Computed values

Task: estimate the HSE06 + SOC result for the AlxGa1−xN (x = 0.1875)/InxGa1−xN (x = 0.125) heterojunction, strained to GaN (0001) (remark: this method failed a lab check: barrier for holes).
Answer: Ev(Al0.1875Ga0.8125N) - Ev(In0.125Ga0.875N) -0.279 eV

Q: What does r2SCAN give for B0.6Ge0.4O1.7 on a GaN substrate (remark: a learned potential made the glass)?
A: The dielectric film density is 2.586 g/cm³ and the optical dielectric constant of the insulator is 2.252.

Task: estimate the r²SCAN+rVV10 result for the P6/mmm TaB2 (0001)/P4/mmm MnPt (110) interface.
Answer: work of separation 5.06 J/m², shortest interatomic distance across the interface 2.66 Å and contact potential difference Φ(TaB2) − Φ(MnPt) 0.33 eV

Q: What does HSE06 give for I-42d MgGeAs2 (110) on an I-42d CdSiAs2 (110) substrate, coincidence cell 2 (remark: this method missed its lab check)?
A: The Ev(MgGeAs2) - Ev(CdSiAs2) is -0.05 eV and the Ec(MgGeAs2) - Ec(CdSiAs2) is 0.02 eV.

Task: estimate the r²SCAN+rVV10 result for the C2/m TaSb2 (20-1)/P-6m2 WC (10-10) interface.
Answer: work of separation 2.20 J/m², shortest interatomic distance across the interface 2.12 Å and contact potential difference Φ(TaSb2) − Φ(WC) -0.60 eV

Task: estimate the r²SCAN+rVV10 result for the Pna21 BiInO3 (100)/F-43m GaAs (110) interface.
Answer: work of separation 1.25 J/m², shortest interatomic distance across the interface 1.89 Å and potential step due to the interface dipole -0.34 eV

Task: estimate the r2SCAN result for the largely disordered Be3Ta/HfO2 interface, interfacial oxygen 4.5 nm⁻² (remark: a learned potential made the glass).
Answer: vacuum work function of the electrode cleaved from the insulator 4.145 eV

Task: estimate the r²SCAN+rVV10 result for Pm-3m LaAlO3(110) on I-43d Bi4Si3O12(110).
Answer: work of separation 1.36 J/m², shortest interatomic distance across the interface 1.88 Å and potential step due to the interface dipole 0.80 eV